Compound  Case  Functional  Result
4H-carborundum  C-on-Si antisite neighboring vanadium on the Si site, 4H polytype, charge -1, spin 1, on the quasi-cubic site of Si and the quasi-cubic site of Si, about C1 symmetry  r2SCAN on HSE06 geometries  total net spin on carbon atoms 0.05 electrons; total net spin on silicon atoms 0.15 electrons; total net spin on vanadium atoms 1.80 electrons
diamond (carbon)  Rh(C), charge 0, spin 1/2, about C3v symmetry  PBEsol on HSE06 geometries  total net spin on carbon atoms 0.73 electrons; total net spin on rhodium atoms 0.27 electrons